Compound, Symmetry, System, Functional, Volume [Å³ per atom]
Cd2SSe, "P3m1, #156", +0.5% uniaxial strain along [0001], PBEsol, 26.3
YNiFeO4, "P-1, #2", -, PBE+U, 12.7